DFT results

| crystal | symmetry | theory | electron DOS mass m_de [m0] | conduction-band effective DOS at 300 K [cm⁻³] | energy of the next conduction band above the lowest one [eV] | effective hole mass [m0] | m_dh* [m0] | valence band effective density of states N_v at 300 K [cm⁻³] |
|---|---|---|---|---|---|---|---|---|
| monoclinic Rb2ScSe4Y | P2/m | r²SCAN+rVV10 | 1.2 | 3.5e+19 | 0.05 | 0.68 | 1.2 | 3.5e+19 |
| rhombohedral Br2FNd | R3m | r²SCAN+rVV10 | 1.1 | 2.8e+19 | 1.09 | 1.1 | 1.5 | 4.8e+19 |